At the r²SCAN level, BaHfAg4 intermetallic (Pmma, No. 51) shows a formation energy from the elements of -0.16 eV/atom.